Computed values

1. monoclinic Zr$_{8}$Fe$_{2}$Pd intermetallic in C2/m, #12: DFT (r2SCAN) volume 20 Å³ per atom